Computed values

chalcopyrite CuGaSe2 in I-42d by PBEsol -> elastic constant C44 42.09 GPa, Poisson's ratio (Hill) 0.310, aggregate compressional wave velocity VP 4.458 km s⁻¹, polycrystalline transverse sound velocity 2.339 km s⁻¹, Debye temperature derived from elastic moduli 280.0 K [lab value: Debye temperature 280 K (chalcopyrite)]
InSbSe2 in R-3m, No. 166 by PBEsol -> elastic constant C44 40.97 GPa, Poisson's ratio (Hill) 0.291, aggregate compressional wave velocity VP 3.490 km s⁻¹, polycrystalline transverse sound velocity 1.893 km s⁻¹, Debye temperature derived from elastic moduli 212.1 K
Y4RuPt3 in P4/mmm, No. 123 by PET-OMat-S (machine-learned potential) -> elastic constant C44 37.80 GPa, Poisson's ratio (Hill) 0.331, aggregate compressional wave velocity VP 3.989 km s⁻¹, polycrystalline transverse sound velocity 2.006 km s⁻¹, Debye temperature derived from elastic moduli 242.9 K
Y5Sc3As8 in R-3m by PBEsol -> elastic constant C44 70.27 GPa, Poisson's ratio (Hill) 0.242, aggregate compressional wave velocity VP 5.353 km s⁻¹, polycrystalline transverse sound velocity 3.121 km s⁻¹, Debye temperature derived from elastic moduli 366.2 K
AgCuNiSn in R-3m, No. 166 by PET-OMat-S (machine-learned potential) -> elastic constant C44 26.60 GPa, Poisson's ratio (Hill) 0.384, aggregate compressional wave velocity VP 4.026 km s⁻¹, polycrystalline transverse sound velocity 1.750 km s⁻¹, Debye temperature derived from elastic moduli 236.8 K
Sr2Ca2In2N in I41/amd, No. 141 by MACE-MPA-0 (machine-learned potential) -> elastic constant C44 33.98 GPa, Poisson's ratio (Hill) 0.226, aggregate compressional wave velocity VP 4.144 km s⁻¹, polycrystalline transverse sound velocity 2.466 km s⁻¹, Debye temperature derived from elastic moduli 269.2 K
ScInTe2 in R-3m, No. 166 by PET-MAD-S 1.6 (machine-learned potential) -> elastic constant C44 32.25 GPa, Poisson's ratio (Hill) 0.214, aggregate compressional wave velocity VP 3.460 km s⁻¹, polycrystalline transverse sound velocity 2.088 km s⁻¹, Debye temperature derived from elastic moduli 220.4 K
Zr4CoAg in P4/mcc, No. 124 by EAM (force field) -> elastic constant C44 35.08 GPa, Poisson's ratio (Hill) 0.404, aggregate compressional wave velocity VP 4.385 km s⁻¹, polycrystalline transverse sound velocity 1.761 km s⁻¹, Debye temperature derived from elastic moduli 219.1 K
Zr2MoCu in P4/mmm, No. 123 by MACE-MPA-0 (machine-learned potential) -> elastic constant C44 37.01 GPa, Poisson's ratio (Hill) 0.333, aggregate compressional wave velocity VP 4.762 km s⁻¹, polycrystalline transverse sound velocity 2.382 km s⁻¹, Debye temperature derived from elastic moduli 302.6 K
TiVMo2N4 in P-6m2, No. 187 by PET-OMat-S (machine-learned potential) -> elastic constant C44 238.3 GPa, Poisson's ratio (Hill) 0.216, aggregate compressional wave velocity VP 9.190 km s⁻¹, polycrystalline transverse sound velocity 5.532 km s⁻¹, Debye temperature derived from elastic moduli 857.3 K
SrCu2Sn in R-3m, No. 166 by PET-MAD-S 1.6 (machine-learned potential) -> elastic constant C44 15.67 GPa, Poisson's ratio (Hill) 0.298, aggregate compressional wave velocity VP 3.910 km s⁻¹, polycrystalline transverse sound velocity 2.098 km s⁻¹, Debye temperature derived from elastic moduli 245.6 K
Ba2SrFe2SnO9 in P-3m1, No. 164 by MACE-MPA-0 (machine-learned potential) -> elastic constant C44 63.12 GPa, maximum phonon frequency at Γ (simulation cell) 596.9 cm⁻¹, Poisson's ratio (Hill) 0.267, aggregate compressional wave velocity VP 5.879 km s⁻¹, polycrystalline transverse sound velocity 3.316 km s⁻¹, Debye temperature derived from elastic moduli 463.1 K